Calculated properties

[PBEsol ΔSCF on r²SCAN+rVV10 geometries] OH-terminated amorphous Ta2O5 (4.7 OH nm⁻²), surface O atom (bonded to 2 H and Ta; donating an H bond to O; 2.3 Å below the adsorbate-free surface's top heavy atom) beside the adsorbed product of the step O-Zr(C5H5)(NMe2)2* + H2O → O-Zr(C5H5)(NMe2)(OH)* + HNMe2 (earlier: ZrCp(NMe2)3 binds at O-H and loses NMe2 as HNMe2), θ = 0.79 nm⁻² (remark: its lab check passed, but had no case like this; one small patch, and a learned potential made the glass; the surface is metastable, as it has a lower form; the product may have lower forms): binding energy E_b of the oxygen 1s level with respect to the vacuum level of the surface without adsorbates (calibrated to one measured line) = 538.63 eV, O 1s chemical shift referenced to the substrate's own O 1s line = 3.29 eV